Computed values

Crystal & Case & Functional & Average electron speed at the Fermi level [10⁵ m/s] \\
\hline
L12 AgPt$_{3}$ & +0.8% uniaxial strain along [001] & WC & 4.207 \\